formula & case & method & remark & result \\
\hline
freestanding (110)-oriented nonpolar Pbcn HfO$_{2}$ thin film with a thickness of 4 cation layers & 4.9 x 5.7 x 5.2 Å reference cell for hkl, uncovered surfaces & HSE06 on r²SCAN+rVV10 geometries & not checked against measurements; the k-mesh can miss a band edge & average ionization potential of the two surfaces 7.50 eV; electron affinity χ (two-surface average) 1.64 eV; calculated band-gap energy (counting any surface states) 5.86 eV \\
unsupported 6-cation-layer (001) slab cleaved from ferroelectric o-ZrO$_{2}$ (Pca21) & c as the polar axis, each termination takes up 2 HCl per cell of area 27 Å², terminations named for their as-cleaved polarity & one-shot HSE06 on r²SCAN+rVV10 orbitals and geometries & not checked against measurements; the film left that phase as it relaxed, and what it became depends on the search; sensitive to the arrangement of H; the k-mesh can miss a band edge & IE (positive polar face) 8.67 eV; ionization potential of the negatively polarized surface 8.68 eV; E$_{vac}$ − E$_{CBM}$ at the positive polar face 3.79 eV; EA (negative polar face) 3.79 eV; calculated band-gap energy (counting any surface states) 4.89 eV \\